ordered In0.5Ga0.5S [#187] was studied in PBE+D3(BJ), where its lattice parameter a equals 3.735 Å and its c-axis length equals 15.73 Å. As measured, In2Te3 (R-3m) has a = 4.27, c = 29.65 Å (tetradymite type, high-pressure phase). As measured, In2Te3 (α, sphalerite, F-43m) has a density of 5.79 g/cm³. Within PBE+D3(BJ), Bi2Te3-type diindium tritelluride is found to have a lattice parameter a of 4.285 Å, a c-axis length of 28.27 Å, a theoretical density of 6.784 g/cm^3, an average nearest-neighbor distance of 2.951 Å and a mean layer spacing of 9.425 Å.